DFT results

We ran DFT (PBE) on N incorporated on the C sublattice (N_{C}) in ZrCu2MgC2 in P4/mmm (doped with 25% nitrogen) and found that its density of electronic states g(E) within roughly 0.4 eV on either side of the Fermi level is 0.416 states/eV per atom.